- Hf₅MnCo₄ (P4/mmm): PBEsol+DMFT maximum PM-phase persistent d-shell moment 0.534 μB, maximum equal-time d-shell moment 1.813 μB, mass enhancement m*/m 1.712
- Au₂Pb₃ (P6₃/mmc), -0.5% biaxial strain parallel to (0001): MS-PBEl N(E) within ~0.2 eV of E_F 0.480 states/eV per atom
- Ag₇Pb (Fm3̄m): N12-SX theoretical electronic band gap 0.0 eV
- WPd2Ag (P4/mmm), at 16 GPa: HSEsol N(E) within ~0.2 eV of E_F 0.674 states/eV per atom, ⟨v_F⟩ 4.692 10⁵ m/s
- In2Al5P3As4 (R3m): GGA-PBEsol hole conductivity effective mass (directional harmonic mean) 0.239 mₑ
- ordered ZnS₀.₂Te₀.₈ (I4̄): WC formation energy per atom -0.4 eV per atom
- YTaN₂ (P3m1), P3m1 chemical order, 38% hetero-pairs: GGA-PBEsol mean atomic volume 12 Å3/atom
- PtCoGa (C2/m): MACE-MPA-0 (machine-learned potential) frequency of the lowest Γ-point optical mode (negative values denote imaginary frequencies) 66.72 cm^-1
- Ti₄Ir₂Co₄NiPtAl₄ (I4̄2m), under uniaxial strain of +2% in the [001] direction: BEEF-vdW total magnetic moment per atom 0.3 μ_B/atom
- ordered Mg₀.₇₅Zn₀.₂₅S₀.₂₅Te₀.₇₅ (R3m): PET-OMat-S (machine-learned potential) (remark: without LO-TO splitting) highest Γ-point phonon frequency 287 cm^-1
- C4H4N6S2 (C2/c): DSH theoretical smallest direct gap 6.377 eV
- Fe2Pt7 (Fmmm): PBEsol+DMFT theoretical electronic band gap 0.0 eV